Computed values

Crystal  Case  Functional  Remark  Isotropic static electronic polarizability [Å3]
gaseous PbF  name: lead monofluoride  ωB97M-V without VV10//ωB97X-D3(BJ)  not checked against measurements  7.22
gaseous TeH(SMe)  name: hydrido(methanethiolato)tellurium  ωB97M-V without VV10//ωB97X-D3(BJ)  not checked against measurements  11.5
gaseous Ga(MeCp)Me  name: methyl(methylcyclopentadienyl)gallium  ωB97M-V without VV10//ωB97X-D3(BJ)  not checked against measurements  17.5
gaseous SnCl2(NMe2)2  name: dichlorobis(dimethylamido)tin  ωB97M-V without VV10//ωB97X-D3(BJ)  not checked against measurements  19.9
gaseous VO2Cl  name: chlorodioxovanadium  ωB97M-V without VV10//ωB97X-D3(BJ)  not checked against measurements  7.49
gaseous MoOS  name: oxosulfidomolybdenum  ωB97M-V without VV10//ωB97X-D3(BJ)  not checked against measurements  10.6
gaseous InMeF(dmp)  name: (3-dimethylaminopropyl)fluoro(methyl)indium  ωB97M-V without VV10//ωB97X-D3(BJ)  not checked against measurements  17.3
gaseous Cr(PF3)3  name: tris(trifluorophosphine)chromium  ωB97M-V without VV10//ωB97X-D3(BJ)  not checked against measurements; a ground state's spin is unsure  18.4
gaseous SnCl3(SMe)  name: trichloro(methanethiolato)tin  ωB97M-V without VV10//ωB97X-D3(BJ)  not checked against measurements  16.9
gaseous HfCl3(OCH2CF3)  name: trichloro(2,2,2-trifluoroethoxo)hafnium  ωB97M-V without VV10//ωB97X-D3(BJ)  not checked against measurements  16.5
gaseous B(iPr)Cl2  name: dichloro(isopropyl)borane  ωB97M-V without VV10//ωB97X-D3(BJ)  not checked against measurements  11.8
gaseous TaF5(OH2)  name: aquapentafluorotantalum  ωB97M-V without VV10//ωB97X-D3(BJ)  not checked against measurements  7.20
gaseous MgBr(OH)  name: bromo(hydroxo)magnesium  ωB97M-V without VV10//ωB97X-D3(BJ)  not checked against measurements  7.06
gaseous OsH  name: osmium monohydride  ωB97M-V without VV10//ωB97X-D3(BJ)  not checked against measurements  7.64
gaseous CoF2(NH2)  name: amidodifluorocobalt  ωB97M-V without VV10//ωB97X-D3(BJ)  not checked against measurements  6.97
gaseous ZnF(NH2)  name: amidofluorozinc  ωB97M-V without VV10//ωB97X-D3(BJ)  not checked against measurements  4.81
gaseous W(CO)4(PH3)  name: tetracarbonyl(phosphine)tungsten  ωB97M-V without VV10//ωB97X-D3(BJ)  not checked against measurements  21.5
gaseous ClO2F  name: fluorodioxochlorine  ωB97M-V without VV10//ωB97X-D3(BJ)  not checked against measurements  4.19
gaseous TiI3  name: titanium triiodide  ωB97M-V without VV10//ωB97X-D3(BJ)  not checked against measurements  21.6
gaseous In(CH2SiMe3)Cl2  name: dichloro(trimethylsilylmethyl)indium  ωB97M-V without VV10//ωB97X-D3(BJ)  not checked against measurements  20.6
gaseous OsMe2  name: dimethylosmium  ωB97M-V without VV10//ωB97X-D3(BJ)  not checked against measurements  11.5
gaseous Zn(dmae)  name: (2-dimethylaminoethoxo)zinc  ωB97M-V without VV10//ωB97X-D3(BJ)  not checked against measurements  14.6
gaseous TiMeF  name: fluoro(methyl)titanium  ωB97M-V without VV10//ωB97X-D3(BJ)  not checked against measurements  10.2
gaseous W(NH3)  name: amminetungsten  ωB97M-V without VV10//ωB97X-D3(BJ)  not checked against measurements  15.9
gaseous Ir(hfac)(C2H4)2  name: bis(ethylene)(hexafluoroacetylacetonato)iridium  ωB97M-V without VV10//ωB97X-D3(BJ)  not checked against measurements  23.9
gaseous TaBr4  name: tantalum tetrabromide  ωB97M-V without VV10//ωB97X-D3(BJ)  not checked against measurements  19.6
gaseous SiEt4  name: tetraethylsilane  ωB97M-V without VV10//ωB97X-D3(BJ)  not checked against measurements  18.6
gaseous SiF2Br  name: bromodifluorosilyl radical  ωB97M-V without VV10//ωB97X-D3(BJ)  not checked against measurements  7.24
gaseous HfF2Cl  name: chlorodifluorohafnium  ωB97M-V without VV10//ωB97X-D3(BJ)  not checked against measurements  8.61
gaseous SnO  name: tin monoxide  ωB97M-V without VV10//ωB97X-D3(BJ)  not checked against measurements  6.18
gaseous In(EtCp)Me2  name: (ethylcyclopentadienyl)dimethylindium  ωB97M-V without VV10//ωB97X-D3(BJ)  not checked against measurements  21.4
gaseous GeCl3(NCO)  name: trichloro(isocyanato)germane  ωB97M-V without VV10//ωB97X-D3(BJ)  not checked against measurements  13.3